1. Pd2Fe3Co2 in Cm, in the Mn2Fe3Co2 lattice: HSE density of states within about 0.2 eV of the Fermi level 0.313 states/eV per atom, spin polarisation near the Fermi level -44.40 %, largest spin moment on one atom 3.051 μB
2. SiGe in P-3m1: M06-SX calculated smallest direct gap 1.333 eV